compound  symmetry  method  result
monoclinic Hf8C2O  #12  r2SCAN  atomic volume 17.3 Å^3/atom
monoclinic La3Cu2Sn4  #12  r2SCAN  shortest Cu–Sn bond length 2.63 Å; shortest La–Cu bond length 3.13 Å; shortest La–Sn bond length 3.29 Å
monoclinic Ba2GeSb2  #14  r2SCAN+rVV10  NN Ge–Ge separation 2.44 Å; shortest Ge–Sb bond length 2.60 Å; shortest Ba–Sb bond length 3.47 Å
orthorhombic Ca4PdSn8  #25  r2SCAN  real dielectric function ε1(633 nm) -11; optical dielectric constant (imaginary part, 633 nm) 11
monoclinic IrAu2Sn4  #12  r2SCAN  total DOS at the Fermi energy calculated with SOC 0.37 per eV per atom
trigonal Li3ScP2  #164  r2SCAN  effective hole mass parallel to the ab plane 0.91 m_0; hole mass parallel to the c-axis 0.14 m_0
Tl2PbPaCl8  Pmmm  r2SCAN+rVV10  theoretical band gap 0.90 eV
Rb3NbF8  P63mc  HSE06  theoretical smallest valence-to-conduction band separation at the same k-point 5.01 eV; theoretical energy gap including spin-orbit interaction 4.99 eV
hexagonal La7Ni3  #186  r2SCAN  real dielectric function ε1(633 nm) -9.1; optical dielectric constant (imaginary part, 633 nm) 21
orthorhombic MnNi2  #62  r2SCAN  E_form -0.18 eV per atom
tetragonal BaPdSn2Ge  #107  r2SCAN  interband ε2 averaged over 800–2500 nm 31
hexagonal TiCrGe  #189  r2SCAN  net magnetization 0.45 T; spin polarisation at the Fermi level 6 %